First-principles data

When Mn on N's site in Ta2N in P-31m (the lowest of the inequivalent sites, rich limits set by the pure elements or spontaneous vacancies, ignoring other compounds) is calculated with RPBE on r²SCAN geometries (remark: not checked against measurements), the solution energy of Mn under Ta-rich conditions, relative to bulk Mn is 3.66 eV and the solution energy of Mn under N-rich conditions, relative to bulk Mn is 6.01 eV.

When interstitial H in ZrSi2 in Cmcm (another low site, H next to 1 Si and 2 Zr, 1.47 Å from the nearest ideal Si site) is calculated with r²SCAN+rVV10 on rescaled r²SCAN geometries (remark: not checked against measurements), the ΔE without ZPE vs. the lowest-energy r2SCAN site (H next to 2 Si and 2 Zr) is 0.02 eV.